{"compound": "In3Li2SbO8", "space_group": "P4332, cubic", "method": "r²SCAN", "ΔHf [eV/atom]": -1.87}
{"compound": "ZnAl2GeN4", "space_group": "Pmn21", "method": "r²SCAN", "shallow-donor binding energy in the hydrogenic effective-mass approximation [meV]": 50.6, "effective Bohr radius of a hydrogenic donor [Å]": 15.8, "static dielectric constant for point-charge screening": 9.0}
{"compound": "åkermanite (MgCa2Si2O7)", "method": "HSE", "calculated minimum direct band gap [eV]": 6.77}
{"compound": "InAg2Te3", "space_group": "C2/m, monoclinic", "method": "r²SCAN+rVV10", "magnetic moment per atom [μ_B/atom]": 0.00}
{"compound": "(110)-oriented CrGaTeO6 surface", "space_group": "P42nm, tetragonal", "method": "HSE06, as a correction to r²SCAN+rVV10", "ionization energy (HSE06) [eV]": 8.31, "HSE06 electron affinity of the most stable surface [eV]": 4.73}
{"compound": "CeSiO4", "space_group": "I41/amd, tetragonal", "method": "HSEsol", "calculated minimum direct band gap [eV]": 3.49, "calculated band gap with SOC [eV]": 3.34, "crystal density [g/cm³]": 5.24, "decomposition energy (negative if stable) [meV atom⁻¹]": 23}
{"compound": "CoCu2TeO6", "space_group": "I212121, orthorhombic", "method": "r²SCAN+U", "magnetic moment per atom [μ_B/atom]": 0.00}
{"compound": "Sn3Ti4MnY8O28", "space_group": "P2/m, monoclinic", "method": "r²SCANh", "calculated band gap [eV]": 3.60}
{"compound": "ZrTiInN", "space_group": "P-3m1", "method": "HSE", "cell volume per atom [Å³ per atom]": 15.8}
{"compound": "AlCo10B3", "space_group": "Fm-3m, cubic", "method": "r²SCAN", "magnetic moment per atom [μ_B/atom]": 0.90}
{"compound": "Zn2SiSe4", "space_group": "I-4", "method": "r²SCAN+rVV10", "ΔHf [eV/atom]": -0.68}
{"compound": "Zn2Na3SbO6", "space_group": "C2/m, monoclinic", "method": "r²SCAN", "ΔHf [eV/atom]": -1.78}
{"compound": "Ba4Mn3O10", "space_group": "Cmce", "method": "r²SCAN+U", "shear modulus G [GPa]": 57, "elastic modulus [GPa]": 145}
{"compound": "Zn9Pd2La", "space_group": "I41/amd, tetragonal", "method": "r²SCAN", "shear modulus G [GPa]": 34, "elastic modulus [GPa]": 93}
{"compound": "AlHg2CuS4", "space_group": "I-4, tetragonal", "method": "r²SCAN", "magnetic moment per atom [μ_B/atom]": 0.00}
{"compound": "(20-21)-oriented Al2Fe3Th surface", "space_group": "P6/mmm, hexagonal", "method": "r²SCAN", "surface energy γ [J m-2]": 1.71}
{"compound": "Mn3Li4Cl10", "space_group": "C2/m, monoclinic", "method": "r²SCAN+U+rVV10", "ΔHf [eV/atom]": -1.83}
{"compound": "Be8Si8Sb15N", "space_group": "C2, monoclinic", "method": "HSEsol", "calculated band gap [eV]": 0.52}
{"compound": "RhGaF6", "space_group": "R-3, rhombohedral", "method": "r²SCAN0", "calculated minimum direct band gap [eV]": 5.41, "crystal density [g/cm³]": 5.17, "decomposition energy (negative if stable) [meV atom⁻¹]": 12}
{"compound": "AuLuO2", "space_group": "R-3m, rhombohedral", "method": "r²SCAN", "crystal density [g/cm³]": 10.74, "decomposition energy (negative if stable) [meV atom⁻¹]": 58, "atomisation energy per atom [eV/atom]": 5.78}
{"compound": "(20-23)-oriented Laves phase Cu3Mg2Si surface", "method": "r²SCAN", "surface energy γ [J m-2]": 1.44}
{"compound": "Ga2MgSiN4", "space_group": "Pmn21, orthorhombic", "method": "HSE", "calculated minimum direct band gap [eV]": 4.53}
{"compound": "GaInTe3", "space_group": "Cc, monoclinic", "method": "HSE06+D3", "cell volume per atom [Å³ per atom]": 31.8}
{"compound": "(10-14)-oriented Y2AsS surface", "space_group": "R-3m, rhombohedral", "method": "r²SCAN", "surface energy γ [J m-2]": 0.73}
{"compound": "(021)-oriented AuLa3O surface", "space_group": "Pnma, orthorhombic", "method": "r²SCAN", "workfunction [eV]": 2.85}
{"compound": "Sc3NiSi3", "space_group": "C2/m", "method": "r²SCAN+rVV10", "crystal density [g/cm³]": 3.98, "decomposition energy (negative if stable) [meV atom⁻¹]": -1, "atomisation energy per atom [eV/atom]": 5.48, "electronic density of states at the Fermi level N(EF) [per eV per atom]": 0.46}
{"compound": "MnCa17Ba9O27", "space_group": "P3m1, trigonal", "method": "r²SCAN0", "calculated band gap [eV]": 4.12}
{"compound": "NdAsO4", "space_group": "P21/c", "method": "Pollmann-Büttner model on r²SCAN, with the ions' screening", "direct exciton binding energy including phonon screening [eV]": 0.1381, "phonon-screened direct exciton radius [Å]": 5.4}
{"compound": "AlAuSc", "space_group": "P-62c, hexagonal", "method": "r²SCAN+rVV10", "cell volume per atom [Å³ per atom]": 18.2}
{"compound": "ErIrGa", "space_group": "Pnma", "system": "neutral Ga vacancy, Ga-rich", "method": "r²SCAN", "defect formation energy [eV]": 2.51}
{"compound": "InCdCu", "space_group": "Fmmm, orthorhombic", "method": "r²SCAN", "shear modulus G [GPa]": 21, "elastic modulus [GPa]": 58}
{"compound": "(0001)-oriented Ni9Mg2La surface", "space_group": "R-3m, rhombohedral", "system": "slab: large", "method": "RPBE", "DFT (RPBE) adsorption energy for O* [eV]": -0.93, "RPBE-calculated adsorption energy E_ads for OH [eV]": -0.83, "DFT-RPBE adsorption energy of atomic oxygen minus that of OH [eV]": -0.10}